Calculations on the orthorhombic BaPtNiAl5(100) surface (space group Imm2, #44) (6.2 Å thick layer) with HSE06 yield a work function of 3.66 eV. Calculations on the monoclinic Ga8Al3(100) surface (space group C2/m, #12) (8.5 Å thick layer) with LDA (remark: doubtful: the cells may differ in a second way, such as a distortion that only some of them made, so their differences needn't come from the stated change) yield a work function of 4.48 eV. Calculations on the tetragonal Mg2LaPt2(100) surface (space group I4/mmm, #139) (4.1 Å thick layer) with r²SCAN+SOC yield a work function of 3.40 eV. With HSE12s, we obtain for the (100) surface of LaBiTe (space group Pnma) (4.0 Å film) a work function of 3.86 eV. Calculations on the tetragonal VRu4Ge3(100) surface (space group I4/mmm, #139) (10.6 Å thick layer) with r2SCAN yield a work function of 4.71 eV. Calculations on the orthorhombic TiW2NbO8(010) surface (space group Cmm2, #35) (10.3 Å thick layer) with PBEsol yield a work function of 4.31 eV. With HSE06, we obtain for the hexagonal BaPd2Ge(11-20) surface (space group P63/mmc, #194) (8.8 Å thick layer) a work function of 3.07 eV. Calculations on the monoclinic PdGeBi(001) surface (space group C2/m, #12) (15.0 Å thick layer) with optPBE-vdW (remark: doubtful) yield a work function of 4.28 eV.